{"formula": "Y2Ir3Pd2B4", "sg": "Fmmm", "xc": "r²SCAN", "mean interband ε2 from 800 to 2500 nm": 27}
{"formula": "intermetallic Ag5Zn6Al", "sg": "#71", "xc": "r²SCAN", "interband ε2 (3 eV)": 8.5, "interband ε2 (5 eV)": 2.7}
{"formula": "intermetallic IrZnIn4", "sg": "#140", "xc": "r²SCAN", "field gradient Vzz (Zn) [×10²¹ V/m²]": -10.5, "field gradient's asymmetry (Zn)": 0.00, "quadrupole coupling size (Zn) [MHz]": 31.0, "highest NQR line (Zn) [MHz]": 9.29, "field gradient Vzz (In) [×10²¹ V/m²]": 10.8, "field gradient's asymmetry (In)": 0.57}
{"formula": "Heusler LiAg2Sn", "xc": "r²SCAN", "shear modulus [GPa]": 18.8, "Young's modulus [GPa]": 51.6, "Poisson ratio": 0.38, "density [g/cm³]": 7.82, "hydrostatic bulk modulus [GPa]": 69.2, "universal anisotropy index": 8.4}
{"formula": "AuF4", "sg": "Fdd2", "xc": "r²SCAN", "bulk modulus [GPa]": 30}
{"formula": "Sc6CoAl2", "sg": "P-62m", "xc": "r²SCAN", "nearest neighbours (Sc–Co) [Å]": 2.61, "nearest neighbours (Sc–Al) [Å]": 2.99}
{"formula": "cesium rhenium hydride (Cs3ReH8)", "sg": "#121", "xc": "r2SCAN shifted to the HSE06 gap", "refractive index at 589 nm (across c)": 1.94, "refractive index at 589 nm (along c)": 1.89}
{"formula": "intermetallic MgNiIr", "sg": "#74", "xc": "r²SCAN", "electrons per atom (filled shells, Ni 3d)": 8.9, "band centre from the Fermi level (filled shells, Ni 3d) [eV]": -1.96, "electrons per atom (filled shells, Ir 5d)": 8.3, "band centre from the Fermi level (filled shells, Ir 5d) [eV]": -3.21}
{"formula": "intermetallic Ti10CuSn6", "sg": "#162", "xc": "r²SCAN", "electrons per atom (filled shells, Sn 5p)": 3.2, "band centre from the Fermi level (filled shells, Sn 5p) [eV]": -2.90}
{"formula": "intermetallic Gd2Pt3InGa4", "sg": "#36", "xc": "r²SCAN", "elastic constant (C11) [GPa]": 194, "elastic constant (C12) [GPa]": 96.8, "elastic constant (C13) [GPa]": 97.0, "elastic constant (C22) [GPa]": 178, "elastic constant (C23) [GPa]": 78.0, "elastic constant (C33) [GPa]": 156}
{"formula": "BaCu2SiSe3S", "sg": "P1", "xc": "r2SCAN+rVV10", "elastic constant (C45) [GPa]": -0.5, "elastic constant (C46) [GPa]": -0.8, "elastic constant (C56) [GPa]": 7.9}
{"formula": "strontium titanium ruthenium oxide (Sr4TiRuO8)", "sg": "#65", "xc": "r²SCAN", "elastic constant (C44) [GPa]": 51.7, "elastic constant (C55) [GPa]": 93.6, "elastic constant (C66) [GPa]": 51.8}
{"formula": "Ag2InGa2", "sg": "P63/mmc", "xc": "r²SCAN", "energy of formation [eV/atom]": 0.04}
{"formula": "GeSbTe", "sg": "#52", "xc": "r2SCAN+rVV10", "energy of formation [eV/atom]": -0.01}
{"formula": "barium bismuth iridium oxide (Ba2BiIr3O12)", "sg": "#12", "xc": "r²SCAN", "states at the Fermi level [per eV per atom]": 0.33}
{"formula": "Ca3Ce2HfN6", "sg": "C2/m", "xc": "r2SCAN shifted to the HSE06 gap", "refractive index at 589 nm (perpendicular to the ab plane)": 2.90, "refractive index at 589 nm (along a)": 3.39, "refractive index at 589 nm (along b)": 3.40}
{"formula": "NaAg2GaF8", "sg": "C2/m", "xc": "r²SCAN", "electron density of states mass [m_e]": 12, "effective density of conduction states at 300 K [per cm³]": 1e+21, "distance to the next conduction band of its spin [eV]": 0.03, "hole mass [m_e]": 5.2, "hole density of states mass [m_e]": 9.2, "effective density of valence states at 300 K [per cm³]": 7e+20}
{"formula": "intermetallic Ba5Al5Pb", "sg": "#187", "xc": "r²SCAN", "calculated band gap with spin-orbit coupling [eV]": 0.00}
{"formula": "La4Ga2O9 cuspidine", "xc": "r²SCAN", "electrons per atom (filled shells, Ga 4p)": 0.8, "band centre from the valence band top (filled shells, Ga 4p) [eV]": -2.58, "electrons per atom (filled shells, O 2p)": 4.8, "band centre from the valence band top (filled shells, O 2p) [eV]": -1.27}
{"formula": "La2PBr2", "sg": "#164", "xc": "r2SCAN+rVV10", "colour CIELAB (L*)": 46, "colour CIELAB (a*)": 6, "colour CIELAB (b*)": -13, "colour CIELAB (C*)": 14}
{"formula": "intermetallic Ca2RhIrSn4", "sg": "#38", "case": "recoil-free γ-ray resonance absorption by tin-119", "xc": "r²SCAN", "mean isomer shift against CaSnO3 or SnO2 [mm/s]": 1.80}
{"formula": "intermetallic V5W4Fe", "sg": "#123", "xc": "r2SCAN+SOC", "orbital moments (spins along c, Fe) [μB]": 0.048, "orbital moments (spins along a, Fe) [μB]": 0.058}
{"formula": "YPtZn2", "sg": "Cmcm", "xc": "r²SCAN", "plasma frequency [eV]": 4.68, "rms Fermi velocity [×10⁵ m/s]": 5.38, "resistivity times mean free path [×10⁻¹⁶ Ω m²]": 13.0, "lowest plasma frequency [eV]": 3.69, "highest plasma frequency [eV]": 5.17, "resistivity times mean free path along best axis [×10⁻¹⁶ Ω m²]": 11.1}
{"formula": "intermetallic RuAl3", "sg": "#136", "xc": "r²SCAN", "bulk over shear modulus": 1.68, "longitudinal sound speed [km/s]": 7.10, "transverse sound speed [km/s]": 4.09, "mean sound speed [km/s]": 4.54, "Debye temperature [K]": 523, "minimum lattice thermal conductivity [W/(m K)]": 1.3}